Calculated properties

crystal	space group	theory	remark	E_f [eV/atom]	measured
tetragonal Sr₂ZrRuO₆	No. 123	PBE	not the ground state; doubtful: it includes the strain energy of another functional's geometry	-2.51	-
orthorhombic GdCo₃Si₂	No. 74	PBE+U	-	-0.69	-
Pt2PdCoSi4	Pm	revPBE	-	-0.58	-
orthorhombic ZnGeO₂	No. 36	SevenNet-l3i5 (machine-learned potential)	-	-1.11	-
monoclinic ordered Ta₀.₂₅Nb₀.₇₅P	No. 12	PBE	-	-0.62	-
rhombohedral Er₂Ta₃Mn₂Co₁₂	No. 166	PBE	-	-0.04	-
trigonal ordered Hg₀.₅Zn₀.₅S	No. 156	LDA	-	-0.57	-
trigonal Ga₄TeSeS₂	No. 156	r2SCAN+rVV10	doubtful: it includes the strain energy of another functional's geometry	-0.62	-
MoWN2	P-3m1	PET-OMAD-S (machine-learned potential)	-	-0.51	-
monoclinic YAlSi₂O₇	No. 12	WC	doubtful: it includes the strain energy of another functional's geometry	-3.12	-
W2AgPt	Pmm2	PBEsol	-	0.20	-
hexagonal Co₂Si	No. 194	r2SCAN+rVV10	doubtful: it includes the strain energy of another functional's geometry	-0.24	Co2Si (Pnma): formation enthalpy -27.6 kcal/mol (298 K, listed as formation energy)
tetragonal PbTiO₂Se	No. 123	LDA	-	-1.82	-
Ba3ZrOsO7	I4mm	optB88-vdW	doubtful: it includes the strain energy of another functional's geometry	-2.95	-
orthorhombic Ti₂SiO	No. 65	PBEsol	-	-1.32	-
Cs2Sn2Cl3Br3	Cm	MACE-MPA-0 (machine-learned potential)	-	-1.48	-